Simulation summary

| crystal | space group | method | hull distance [meV per atom] | crystal binding energy relative to isolated atoms [eV per atom] | density [g/cm³] | ΔH_f (incl. SOC) [eV per atom] | measured |
|---|---|---|---|---|---|---|---|
| SnS | Cmc21 | r2SCAN+rVV10 | 7 | 3.79 | 5.07 | -0.505 | SnS (Pnma): cohesive energy = 682 kJ/mol (heats of formation), formation enthalpy = -100 kJ/mol (298 K); SnS (orthorhombic, Pnma): density = 5.08 g/cm³ |
| TlOsO₃ | No. 148 | r2SCAN+rVV10 | 50 | 4.94 | 9.04 | -1.020 | - |